DFT results

| compound | space group | functional | result |
|---|---|---|---|
| MoTl₃O₃F₃ | R3 | r²SCAN + spin-orbit coupling | valence-band spin-splitting energy 0.00 meV; energy separation of the spin-split conduction bands 260 meV |
| Co₂MnLa | Pmmn | DFT-r2SCAN | magnetic moment 1.54 μ_B/atom |